| formula | space group | method | result |
|---|---|---|---|
| AlCa2Ru2 | Immm | r²SCAN | volume 20.9 Å³ per atom |
| CoFeTaZn | F-43m | r²SCAN | states at the Fermi level 0.43 per eV per atom |
| AlPd2Sc2 | Immm | r²SCAN | plasma frequency 4.26 eV; rms Fermi velocity 4.58 ×10⁵ m/s; resistivity times mean free path 13.4 ×10⁻¹⁶ Ω m²; lowest plasma frequency 2.25 eV; highest plasma frequency 5.50 eV; resistivity times mean free path along best axis 9.44 ×10⁻¹⁶ Ω m² |
| CrPaSi2O8 | I-4m2 | r²SCAN+U | hole mass (in the ab plane) 2.9 m_e; hole mass (along c) 5.0 m_e |